clean a-InGaZnO4 slab, surface In atom (bonded to 3 O, and to C of the adsorbate; 0.5 Å below the adsorbate-free surface's top heavy atom) beside reacted ZnMe2 (split into CH3Zn (on O) and CH3 (on In)), adsorbed at an areal density of 0.86/nm²
functional: PBEsol ΔSCF on r2SCAN+rVV10 geometries
remark: its lab check passed, but had no case like this; one small patch, and a learned potential made the glass; its calibration, in a metal, may not carry over; other products may be lower
EB(In 3d5/2) (adsorbate-free surface E_vac = 0, calibrated to one experimental line): 450.17 eV

HfN (No. 225), substitutional W on the Hf site
functional: r²SCAN
W Bader charge: 1.19 e
W magnetic moment: 0.0 μ_B
defect relaxation volume: -2.8 Å^3
minimum W-N distance: 2.29 Å

freestanding (111)-oriented Hf0.5Zr0.5O2 thin film 5 cation layers thick, cut from the ferroelectric orthorhombic Pca2_1 phase, polar axis: c, ordering: alternate Hf and Zr planes, adsorbate loading per face: 1 H2O per 45 Å²
functional: r2SCAN+rVV10
remark: not checked against measurements
polar displacement at the film center normalized to the bulk value (along the bulk polar direction): 74 %
magnitude of the lateral cation–anion polar displacement at the film's mid-thickness: 0.214 Å
surface-normal component of the polar displacement at mid-thickness (cations vs. anions, toward the positive face): 0.063 Å

pristine Ru(0001) compared to a-SiO2 with a surface OH density of 4.1 per nm², initial uptake of bis(ethylcyclopentadienyl)ruthenium after the inhibitor butanoic acid (100 Pa; a layer with a one-molecule gap in each cell wherever it stays), partial pressure of the precursor: 10 Pa
functional: transition-state theory on rev-vdW-DF2//r2SCAN+rVV10 (no better than guessing on published processes)
remark: this method missed its lab check on sticking probabilities; first steps on ideal surfaces, not a film's selectivity; one patch of a glass that a learned potential made; the slab has a lower form; this approach missed its lab check on selectivity; uptake on Ru(0001) is rough; uptake on SiO2 is rough
log10 of the relative uptake rate on Ru(0001) versus SiO2 at 150 °C: -3.9